When the bond-breaking step SiH4* → SiH3* + H* on oxygen-precovered molybdenum (110), 8.0 O nm⁻² (slab cell with a surface area of 1.12 nm²) is calculated with RPBE//rev-vdW-DF2 (remark: the layer rearranges into a higher form than its reference, and a lower one may exist; an adsorbed state may be short-lived; it may split as it lands; the top lies below the separated reactants or products), the activation energy from the adsorbed reactant is 0.02 eV. When the reaction Ru(C2H5)(Cp)* → Ru(C2H5)* + (Cp)* on Ru(0001) is calculated with optB88-vdW//rev-vdW-DF2 (remark: the same calculation in rev-vdW-DF2 missed its lab check), the activation energy from the adsorbed reactant is 0.32 eV. We ran optB88-vdW//rev-vdW-DF2 on CH3C(O)2CC(CH2)O(ads) → CH3C(O)O(ads) + CH2C(C)O(ads) on Rh(211) (remark: the same calculation in rev-vdW-DF2 missed its lab check) and found that its activation energy from the adsorbed reactant is 0.57 eV.